Calculated properties

compound; symmetry; system; method; result
ordered CuAlSe₀.₅S₀.₅Te; #5; +3% uniaxial strain along [010]; r2SCAN; "energy relative to the unstrained cell 3.257 meV/atom; uniaxial stress, positive in tension 1.516 GPa"
In2AlGaAs2Sb2; Pm; +3% biaxial strain in the (001) plane, other dimensions held; PBEsol; "energy relative to the unstrained cell 18.53 meV/atom; mean in-plane stress, positive in tension 3.296 GPa"